crystal, space group, case, method, remark, highest phonon wavenumber at q = 0 (without LO–TO splitting) [cm⁻¹]
Cd₂SiS₄, I4̄2m, "+3% uniaxial deformation along [100], cell otherwise fixed", DFT (PBEsol), without LO-TO splitting, 518
HgCd₃S₃Se, R3m, -, DFT (PBEsol), without LO-TO splitting, 275
Ga₂AgNaTe₄, I4̄, under biaxial strain of -1.5% in the (001) plane, HSE06 hybrid DFT, without LO-TO splitting, 207
Au₂Rb₅CsBr₄, C2/m, under biaxial strain of -0.5% in the (001) plane, DFT (PBEsol), without LO-TO splitting, 89
barium hexafluorostannate, R3̄m, under uniaxial strain of -1% in the [112̄0] direction, DFT (PBEsol), without LO-TO splitting, 566
SeO2, P42/mbc, +2.25% shear strain between [110] and [001], rVV10, without LO-TO splitting, 867
Cs3As, Fm-3m, -, PET-OMAD-S (machine-learned potential), without LO-TO splitting, 81
CsCl-type MgAu, -, -, SOGGA, without LO-TO splitting, 215
VTaCSe2, P3m1, -0.75% biaxial strain in the (11-20) plane, HSE06+D3(BJ), without LO-TO splitting, 643
Al₂Pt₂Ir, P3̄m1, -, r2SCAN meta-GGA, without LO-TO splitting, 360
Zn2Ga2O5, R3m, -, MACE-MPA-0 (machine-learned potential), without LO-TO splitting, 622
CdAu₂GeSe₂Te₂, Fmm2, in the unit cell of Ag₂CdGeSe₂Te₂, r2SCAN meta-GGA, without LO-TO splitting, 222
AlNiCo₂, P4/mmm, under uniaxial strain of -2% in the [110] direction, PET-OMat-S (machine-learned potential), without LO-TO splitting, 361
SnCsH, Ama2, -, HSE06 hybrid DFT, without LO-TO splitting, 1569
HfSi₂GeO₈, Cmmm, -, r2SCAN meta-GGA, without LO-TO splitting, 912
fluorite-type cobalt disilicide, -, sheared by +4.5% between the [110] and [001] axes, DFT (PBEsol), without LO-TO splitting, 356
InAuTe₂, I4̄2d, -, r2SCAN meta-GGA, without LO-TO splitting, 164
SnGe₄Si, Imm2, external pressure of 1.5 GPa, MACE-MPA-0 (machine-learned potential), without LO-TO splitting, 341
BiBeLi, P6₃mc, -, DFT (PBEsol), without LO-TO splitting, 428
Cr₃Sr₂As₂O₂, I4̄m2, external pressure of 8 GPa, r2SCAN meta-GGA, without LO-TO splitting, 508
YLa₃O₆, P3m1, -, DFT (PBEsol), without LO-TO splitting, 537
Al₃GaIn₄Sb₈, I4̄m2, -, r2SCAN meta-GGA, without LO-TO splitting, 307
Mg2HgZn2S5, R3m, -, r2SCAN meta-GGA, without LO-TO splitting, 395
ordered CaAs₀.₂₅P₂.₇₅, P1, under biaxial strain of -1% in the (100) plane, DFT (PBEsol), without LO-TO splitting, 456